{"compound": "trigonal Co₂NiGe₆", "space_group": "P3̄m1", "system": "under 3 GPa pressure", "method": "DFT (LDA)", "cell volume per atom [A^3/atom]": 14.0}